When the initial uptake of tricarbonyl(trimethylenemethane)ruthenium after the inhibitor acetylacetone (enol) (100 Pa; a full layer wherever it stays) on clean ruthenium (0001) versus OH-terminated amorphous SiO2 (4.1 OH/nm²) (p_precursor = 10 Pa) is calculated with transition-state theory on optB88-vdW//r2SCAN+rVV10 (no better than guessing on published processes) (remark: r2SCAN+rVV10 missed its lab check on sticking probabilities; first steps on ideal surfaces, not a film's selectivity; one patch of a glass that a learned potential made; the limits are for a further step that takes 1 s or no time; the reference surface relaxed to a lower form; the slab has a lower form; this approach missed its lab check on selectivity; uptake on Ru(0001) is rough), the lower bound on log10 of the ratio of uptake rates, Ru(0001) to SiO2, at 250 °C is -3.7, the lower bound on log10 of the ratio of uptake rates, Ru(0001) to SiO2, at 350 °C is -3.0, the orders of magnitude by which uptake on Ru(0001) is faster than on SiO2 at 250 °C, upper limit is -1.5 and the orders of magnitude by which uptake on Ru(0001) is faster than on SiO2 at 350 °C, upper limit is 0.9.